Calculated properties

PS [C2/c] (pressure: 1 GPa) was studied in HSE06+D3, where its maximum distance from P to its first-shell neighbors equals 2.331 Å and its volume change equals -9.741 %.
Ba4PtP [P2/m] (-1% biaxial strain in the (010) plane) was studied in r²SCAN, where its maximum distance from P to its first-shell neighbors equals 3.173 Å.
Within r²SCAN, InAl₃P₂As₂ [Amm2] (under uniaxial strain of +3.6% in the [100] direction) is found to have a maximum distance from P to its first-shell neighbors of 2.542 Å and a mean ε_trans of -0.926 %.
Within HSE06+D3, AuPS₂ [Pm] ((100)-plane biaxial strain: +1%) is found to have a maximum distance from P to its first-shell neighbors of 2.282 Å and an ε⊥ (normal to the (100) plane) of -0.806 %.
Within r²SCAN, Nb₈AsP₇ [Cmm2] ((010)-plane biaxial strain: +1.6%) is found to have a maximum distance from P to its first-shell neighbors of 2.582 Å and an ε⊥ (normal to the (010) plane) of -1.268 %.
AlB5P5As [Pm] (+2% uniaxial strain along [010]) was studied in r²SCAN, where its maximum distance from P to its first-shell neighbors equals 2.266 Å and its mean ε_trans equals -0.253 %.
Within r²SCAN, In₂Al₃As₃P₂ [Imm2] is found to have a maximum distance from P to its first-shell neighbors of 2.539 Å.
Within r²SCAN, InAl₂NP₂ [Imm2] ((001)-plane biaxial strain: +1.5%) is found to have a maximum distance from P to its first-shell neighbors of 2.540 Å and an ε⊥ (normal to the (001) plane) of -1.719 %.
GaAl₃N₂P₂ [Pm] (under uniaxial strain of +4.5% in the [001] direction) was studied in r²SCAN, where its maximum distance from P to its first-shell neighbors equals 2.435 Å and its mean ε_trans equals -1.083 %.
Cs₃RbAu₂P₂ [Pm] ((001)-plane biaxial strain: +3%) was studied in r²SCAN, where its maximum distance from P to its first-shell neighbors equals 2.400 Å.
Within r²SCAN, Ga3Al2N4P [Cm] (-2% biaxial strain in the (010) plane) is found to have a maximum distance from P to its first-shell neighbors of 2.247 Å and an ε⊥ (normal to the (010) plane) of 1.127 %.
Within r²SCAN, AgPS [Pnma] is found to have a maximum distance from P to its first-shell neighbors of 2.408 Å.
In₃Al₂P₃As₂ [Imm2] ((001)-plane biaxial strain: -1%) was studied in HSE, where its maximum distance from P to its first-shell neighbors equals 2.545 Å and its ε⊥ (normal to the (001) plane) equals 1.041 %.
Within r²SCAN, KNa2POS3 [Cm] (at 1 GPa) is found to have a maximum distance from P to its first-shell neighbors of 1.531 Å and a volume change of -3.826 %.
Cd2SnPbGe2P2As2 [P1] (+1.6% biaxial strain in the (100) plane) was studied in r²SCAN, where its maximum distance from P to its first-shell neighbors equals 2.733 Å and its ε⊥ (normal to the (100) plane) equals -1.248 %.